Simulation summary

Calculations on MoTaW$_8$Nb$_4$ (Amm2, No. 38) with PBE yield an average distance from Ta to its 14 nearest neighbors of 2.988 Å.